Calculated properties

PBE+D3(BJ) run on PdPtCl4 (Pc), sheet, 2 layers finished: electron affinity = 5.23 eV
GGA-PBEsol run on GeSiO4 (P-421m), (100) surface, 4.3 Å film finished: electron affinity = 5.49 eV